Computed values

| Crystal | Space group | System | Functional | Remark | Result |
|---|---|---|---|---|---|
| La<sub>2</sub>Ga<sub>2</sub>In<sub>2</sub>O | I4/mmm, #139 | - | SevenNet-l3i5 (machine-learned potential) | - | volume 24.5 Å³ per atom |
| xenon tetrafluoride | I4/m, #87 | - | HSE06+D3 | - | volume 17.0 Å³ per atom |
| Pb3CdS2Se2 | R3m | -1.5% biaxial strain in the (11-20) plane | HSE | - | calculated smallest direct gap 0.980 eV; energy relative to the unstrained cell 3.239 meV/atom; mean in-plane stress, positive in tension -1.306 GPa |
| Ir<sub>4</sub>P<sub>4</sub>Se<sub>3</sub>S | R3, #146 | - | PET-OMat-S (machine-learned potential) | - | bulk modulus 177 GPa |
| NiCuAl | Imma | at 3 GPa | rVV10 | - | density of states within about 0.2 eV of the Fermi level 0.512 states/eV per atom |
| Tl4CdHgSi2Te8 | P-42m | - | evGW0@r2SCAN | doubtful | extinction coefficient at 589 nm 0.565 |
| C<sub>5</sub>H<sub>5</sub>NO<sub>3</sub> | Pnma, #62 | - | r2SCAN+D3(BJ) | - | lowest optical phonon at the zone centre (negative if imaginary) -48.76 cm⁻¹ |
| Pd<sub>6</sub>MnNiS<sub>8</sub> | P2/m, #10 | uniaxially strained by +0.5% along [100] | BEEF-vdW | - | net moment 0.23 μB per atom |
| Mg<sub>3</sub>LuAl<sub>2</sub>N<sub>3</sub>O<sub>3</sub> | C2/m, #12 | - | SevenNet-0 (machine-learned potential) | - | shear modulus (Hill average) 96.25 GPa; Young's modulus (Hill average) 240.6 GPa; Poisson's ratio (Hill average) 0.250; longitudinal speed of sound in a polycrystal 7.357 km/s; transverse speed of sound in a polycrystal 4.249 km/s; elastic Debye temperature 648.2 K |
| EuHg | Pm-3m, #221 | Pnma symmetry before optimization | HSE | - | net moment 3.62 μB per atom |
| B2 VRu | Pm-3m, #221 | uniaxially strained by -1.2% along [111] | WC | - | density of states within about 0.2 eV of the Fermi level 1.650 states/eV per atom; mean Fermi velocity 3.034 10⁵ m/s |
| PbRhO<sub>3</sub> | P6<sub>3</sub>/mmc, #194 | - | GGA-PBEsol | doubtful: two programs disagree under PBEsol | refractive index at 193 nm 1.481 |